DFT results

At the Boltzmann equation in PET-MAD, on a structure that the potential relaxed and DFT didn't level, Zn2Mo3O8 [P63mc] (temperature: 300) shows a share of the lattice thermal conductivity that is tunnelling between modes at 300 K by the Boltzmann equation in a learned potential of 2.92 %, a share of the heat-carrying phonons' scattering that is by four-phonon collisions at 300 K by the Boltzmann equation in a learned potential of 4.9 %, a free path beyond which half of the heat is carried at 300 K by the Boltzmann equation in a learned potential of 52.7 nm, a lattice thermal conductivity along a at 300 K by the Boltzmann equation in a learned potential of 10.86 W/(m K), a lattice thermal conductivity along b at 300 K by the Boltzmann equation in a learned potential of 10.86 W/(m K) and a lattice thermal conductivity along c at 300 K by the Boltzmann equation in a learned potential of 6.23 W/(m K).
According to HSE06 hybrid DFT, the magnesium zinc nickel oxide Mg6Zn2NiO9 [P-3m1, #164] has a calculated least direct gap of 4.01 eV.
At the r2SCAN+rVV10 level, Sr4SnBi4 intermetallic [P-43n, #218] shows a shear modulus of 16 GPa and a Young's modulus of 42 GPa.
At the r2SCAN meta-GGA level, the copper iron indium selenide Cu2FeInSe4 [P-4m2, #115] shows a bulk modulus of 66 GPa.
According to G0W0@r2SCAN, before the exciton, the calcium titanium tin oxide CaTi2SnO6 [Pmc21, #26] has a calculated band gap by G0W0, before the exciton of 3.12 eV.
At the the RPA on formation and cohesion (on r2SCAN's orbitals) level, orthorhombic Co2P shows a cohesive energy by the RPA of 4.29 eV per atom.
At the G0W0@r2SCAN (with r2SCAN's spin-orbit coupling added) level, the cesium strontium oxide Cs2SrO2 [Ibam, #72] shows a calculated least direct gap by G0W0 with spin-orbit coupling of 3.76 eV and a calculated excess of the least direct gap over the band gap by G0W0 with spin-orbit coupling of 0.01 eV.
According to HSE06+D3, (S12)(CO2) [R-3m, #166] has a volume of 24.5 Å³/atom.
At the r2SCAN meta-GGA level, the tantalum rhenium boride Ta7Re4B4 [Immm, #71] shows a volume of 13.4 Å³/atom.
At the r2SCAN meta-GGA level, CaPbLuTaO6 [P21, #4] shows a bulk modulus of 142 GPa.
At the r2SCAN meta-GGA level, the tin tantalum oxide Sn2Ta2O7 [P1, #1] (spin-paired calculation) shows a density of 7.71 g/cm³ and a cohesive energy of 6.26 eV/atom. When Sn2Ta2O7 (sukulaite, Fd-3m) is measured, the density is 8.33 g/cm³ (synthetic).
At the r2SCAN+U level, the sodium copper gold oxide Na3Cu2AuO6 [C2/m, #12] shows a shear modulus of 33 GPa and a Young's modulus of 87 GPa.
According to r2SCAN+U+rVV10, the chromium molybdenum fluoride CrMoF6 [R-3, #148] has a largest atomic moment of 2.37 μB, a magnetisation of 0.00 T and a lead of parallel spins over the best other order of -4 meV per magnetic atom.
According to phonons alone in r2SCAN, at 300 K, LiAg2Zn intermetallic [Fm-3m, #225] (spin-orbit: if heavy) has a phonon-limited resistivity at 300 K in r2SCAN, with any correction for spin-orbit coupling of 5.59 μΩ cm and a mean free path of electrons at 300 K in r2SCAN, with any correction for spin-orbit coupling of 15.3 nm.
According to r2SCAN+rVV10, ScAlCO [P-3m1, #164] has a formation energy of -1.92 eV/atom.
According to r2SCAN meta-GGA, the scandium magnesium nitride Sc2Mg6N [P-3m1, #164] (spin-orbit: if heavy) has a resistivity at 300 K of a square wire 8 nm wide in r2SCAN, with any correction for spin-orbit coupling of 21.2 μΩ cm and a product of density and phonon-limited resistivity at 300 K of 28.0 μΩ cm g/cm³.